First-principles data

transition-state theory on rev-vdW-DF2//r²SCAN+rVV10 gives the reaction SiH3Cl(g) → SiH3* + Cl* (dissociative adsorption) at the two atoms of one dimer (bare Si and bare Si) on otherwise H-terminated Si(001)-(2×1) (2.36 nm² simulation cell) (remark: r2SCAN+rVV10 missed its lab check on barriers) a log10(rate/s⁻¹) per free site from the gas at 1 Torr, 400 °C of 3.0, a log10(rate/s⁻¹) per free site from the gas at 1 Torr, 600 °C of 2.8, a log10(rate/s⁻¹) per free site from the gas at 1 Torr, 800 °C of 2.7, a log10(rate/s⁻¹) per free site from the gas at 1 Torr, 1000 °C of 2.7, a log k (base 10, s⁻¹) referenced to the adsorbed state, T = 400 °C of 11.0 and a log k (base 10, s⁻¹) referenced to the adsorbed state, T = 600 °C of 11.3.
transition-state theory on RPBE//r²SCAN+rVV10 predicts that the reaction O-SiPh(OMe)2* + H2O → O-SiPh(OH)(OMe)* + MeOH (co-reactant's ligand exchange; following O-H* + SiPh(OMe)3 → O-SiPh(OMe)2* + MeOH; the grafted Si is bonded to one O of the surface) on α-cristobalite SiO2(101) with 4.9 single silanols per nm² (1.63 nm² cell) (remark: r2SCAN+rVV10 missed its lab check on barriers; a higher saddle may lie on the way) has a log10(rate/s⁻¹) per free site from the gas at 1 Torr, 100 °C of -14.8, a log10(rate/s⁻¹) per free site from the gas at 1 Torr, 200 °C of -11.6, a log10(rate/s⁻¹) per free site from the gas at 1 Torr, 300 °C of -9.5, a log10(rate/s⁻¹) per free site from the gas at 1 Torr, 400 °C of -8.1, a log k (base 10, s⁻¹) referenced to the adsorbed state, T = 100 °C of -6.4 and a log k (base 10, s⁻¹) referenced to the adsorbed state, T = 200 °C of -2.8.
transition-state theory on RPBE//r²SCAN+rVV10 predicts that the reaction GeH4(g) → GeH3* + H* (dissociative adsorption) at the two atoms of one dimer (bare Si and bare Si) on clean Si0.5Ge0.5(001)-(2×1) surface of a layer commensurate with the silicon lattice (−2.0% in-plane strain) (2.36 nm² simulation cell) (remark: r2SCAN+rVV10 missed its lab check on barriers; one random arrangement of the alloy) has a log10(rate/s⁻¹) per free site from the gas at 1 Torr, 400 °C of -1.0, a log10(rate/s⁻¹) per free site from the gas at 1 Torr, 600 °C of -0.1, a log10(rate/s⁻¹) per free site from the gas at 1 Torr, 800 °C of 0.6 and a log10(rate/s⁻¹) per free site from the gas at 1 Torr, 1000 °C of 1.0.